DFT results

At the r²SCAN level, rhombohedral Mg4Pd2PtAu in #166 shows an ε″ (interband, 0.5 eV) of 97, an ε″ (interband, 0.75 eV) of 34, an ε″ (interband, 1 eV) of 12, an ε″ (interband, 1.25 eV) of 6.3, an ε″ (interband, 1.5 eV) of 4.6 and an ε″ (interband, 2 eV) of 6.6.

According to r²SCAN, trigonal Ca3Au2Zn2As4 in #164 has an ε″ (interband, 0.5 eV) of 7.7, an ε″ (interband, 0.75 eV) of 9.9, an ε″ (interband, 1 eV) of 6.0, an ε″ (interband, 1.25 eV) of 4.0, an ε″ (interband, 1.5 eV) of 3.6 and an ε″ (interband, 2 eV) of 5.0.

According to r²SCAN, monoclinic La3RhC4 in #12 has a density of states at the Fermi energy of 0.22 per eV per atom.

At the r²SCAN level, trigonal Ti2Ni4Al3 in #164 shows an ε″ (interband, 0.5 eV) of 54, an ε″ (interband, 0.75 eV) of 40, an ε″ (interband, 1 eV) of 28, an ε″ (interband, 1.25 eV) of 20, an ε″ (interband, 1.5 eV) of 15 and an ε″ (interband, 2 eV) of 19.

At the r²SCAN level, orthorhombic PrAu2In4 in #62 shows a maximum ρλ over the transport axes of 49.9 ×10⁻¹⁶ Ω m².

At the r²SCAN+U level, natrochalcite-type RbCu2H3Se2O10 shows a Weiss temperature of 2.6 K.

At the r²SCAN+rVV10 shifted to the HSE06 gap level, rhombohedral K2AgIrCl6 in #148 shows a refractive index perpendicular to the c axis at 589 nm of 2.11 and a c-axis refractive index at 589 nm of 2.09.

At the r²SCAN+rVV10 level, monoclinic K3SnSe3 in #14 shows a C46 of 0.9 GPa.

According to r²SCAN, monoclinic La8RuIrPd2 in #10 has an absolute value of the nuclear quadrupole coupling constant of palladium of 270 MHz and a position of the highest-frequency peak in the palladium NQR spectrum of 77.4 MHz.

According to r²SCAN, monoclinic Ba4Au5Ge3 in #8 has a mean Bader charge on barium atoms of 1.32 e, a mean Bader charge on gold atoms of -0.82 e and a mean Bader charge on germanium atoms of -0.39 e.

At the r²SCAN level, VMnNi4 in C2/m shows an EFG tensor eigenvalue V_zz for V of -1.17 ×10²¹ V/m², a V quadrupolar asymmetry parameter η_Q of 0.88, an absolute value of the nuclear quadrupole coupling constant of vanadium of 1.48 MHz, a position of the highest-frequency peak in the vanadium NQR spectrum of 0.290 MHz, an EFG tensor eigenvalue V_zz for Mn of 2.05 ×10²¹ V/m² and a Mn quadrupolar asymmetry parameter η_Q of 0.30.

According to r²SCAN, tetragonal Pu4Sn3O4 in #139 has a mean Bader charge on plutonium atoms of 1.86 e, a mean Bader charge on tin atoms of -0.72 e and a mean Bader charge on oxygen atoms of -1.31 e.